When (100) cleavage through a layer of interstitial H in iridium (Ir) [No. 225] (27.08 H per nm² or 2 per primitive cell of the plane, neutral cell, cut between atomic planes 1.92 Å apart) is calculated with RPBE on rescaled r2SCAN geometries (remark: not checked against measurements; the guests by themselves already part the crystal), the change in the rigid work of separation per H atom (from the pure crystal's) is -1.35 eV, the peak traction (in rigid separation, estimated at r2SCAN's peak opening) is -1.00 GPa and the relative change in the peak traction (from the pure crystal's, estimated at r2SCAN's peak opening) is -102.4 %.